DFT results

ferroelectric orthorhombic HfO<sub>2</sub>, N<sub>O</sub>–Ta<sub>Hf</sub> complex, charge +1, spin 1/2, on the O site with 3 Hf at a mean 2.10 Å, about C1 symmetry, nucleus: O with 1 Ta at 2.14 Å and 3 Hf at 2.16 to 2.28 Å, 2.63 Å from the atom with the most spin by PBEsol on HSE06 geometries (remark: the electron may be partly the host's own) => ¹⁷O hyperfine coupling (A<sub>xx</sub> + A<sub>yy</sub> + A<sub>zz</sub>)/3 -13.7 MHz, axial component of the ¹⁷O hyperfine tensor, (A∥ − A<sub>iso</sub>)/2 -8.08 MHz, ¹⁷O nuclear quadrupole coupling e²Qq/h -2.48 MHz, Voronoi spin population of the atom 0.050 electrons
monoclinic ZrO<sub>2</sub>, Ge<sub>Zr</sub>–Hf<sub>Zr</sub> complex, charge -1, spin 1/2, about C1 symmetry, nucleus: O with 3 Zr at 2.10 to 2.21 Å, 2.46 Å from the atom with the most spin by DD-PBE0 on HSE06 geometries (remark: this charge is never the stable one) => ¹⁷O hyperfine coupling (A<sub>xx</sub> + A<sub>yy</sub> + A<sub>zz</sub>)/3 -34.4 MHz, axial component of the ¹⁷O hyperfine tensor, (A∥ − A<sub>iso</sub>)/2 -7.96 MHz, ¹⁷O nuclear quadrupole coupling e²Qq/h -0.79 MHz, Voronoi spin population of the atom 0.060 electrons
rock-salt MgO, Ti<sub>Mg</sub>–V<sub>Mg</sub> complex, charge +1, spin 1/2, about Cs symmetry, nucleus: O with 5 Mg at 2.01 to 2.05 Å, 3.05 Å from the atom with the most spin by DD-PBE0 on HSE06 geometries (remark: HSE06, which gave the structure, may spread the hole too far) => ¹⁷O hyperfine coupling (A<sub>xx</sub> + A<sub>yy</sub> + A<sub>zz</sub>)/3 -3.89 MHz, axial component of the ¹⁷O hyperfine tensor, (A∥ − A<sub>iso</sub>)/2 -4.67 MHz, ¹⁷O nuclear quadrupole coupling e²Qq/h 1.02 MHz, Voronoi spin population of the atom 0.025 electrons
θ-Al2O3 [C2/m], Ga on Al's site next to Mg on Al's site, charge 0, spin 1/2, on the Al site with 4 O at a mean 1.77 Å and the Al site with 6 O at a mean 1.93 Å, about C1 symmetry, nucleus: O with 2 Al at 1.82 to 1.97 Å and 1 Mg at 2.13 Å, with the most spin by DD-PBE0 on HSE06 geometries (remark: HSE06, which gave the structure, may spread the hole too far) => ¹⁷O hyperfine coupling (A<sub>xx</sub> + A<sub>yy</sub> + A<sub>zz</sub>)/3 -58.0 MHz, axial component of the ¹⁷O hyperfine tensor, (A∥ − A<sub>iso</sub>)/2 -129 MHz, ¹⁷O nuclear quadrupole coupling e²Qq/h -15.0 MHz, Voronoi spin population of the atom 0.863 electrons
ZrHfO<sub>4</sub> [Pc], La<sub>Zr</sub>–N<sub>O</sub> complex, polar orthorhombic phase, Hf and Zr in alternate (001) planes, charge +1, spin 1/2, on the O site with 2 Hf and 2 Zr at a mean 2.19 Å, about C1 symmetry, nucleus: O with 2 Zr at 2.01 to 2.24 Å and 1 Hf at 2.10 Å, 2.63 Å from the atom with the most spin by r2SCAN on HSE06 geometries (remark: in a test radical the isotropic part was over 25% off the all-electron value) => ¹⁷O hyperfine coupling (A<sub>xx</sub> + A<sub>yy</sub> + A<sub>zz</sub>)/3 -7.80 MHz, axial component of the ¹⁷O hyperfine tensor, (A∥ − A<sub>iso</sub>)/2 -5.04 MHz
monoclinic Ga<sub>2</sub>O<sub>3</sub>, C<sub>O</sub>–Li<sub>i</sub> complex, charge 0, spin 1/2, on the O site with 4 Ga at a mean 2.01 Å, about C1 symmetry, nucleus: O with 4 Ga at 1.87 to 2.12 Å, 3.09 Å from the atom with the most spin by r2SCAN on HSE06 geometries (remark: this charge is never the stable one; in a test radical the isotropic part was over 25% off the all-electron value) => ¹⁷O hyperfine coupling (A<sub>xx</sub> + A<sub>yy</sub> + A<sub>zz</sub>)/3 -19.3 MHz, axial component of the ¹⁷O hyperfine tensor, (A∥ − A<sub>iso</sub>)/2 -6.92 MHz